CCSD(T)-corrected RPA+rSE//r2SCAN+rVV10 run on MeNH2 adsorbed on amorphous SiO2 with 4.1 OH per nm², molecular adsorption, coverage 0.69 nm⁻² (remark: this method missed its lab check; one small patch, and a learned potential made the glass; the surface is metastable, as it has a lower form) finished: adsorption energy E_ads (negative = exothermic) = -0.89 eV
HSE06-D3//r2SCAN+rVV10 run on MoOCl4 adsorbate on a hydroxylated α-Al2O3(0001) surface with a bridging OH coverage of 15.3 per nm², molecular adsorption, coverage 0.73 nm⁻² (remark: not checked against measurements; a bond of the surface opens) finished: adsorption energy E_ads (negative = exothermic) = -1.07 eV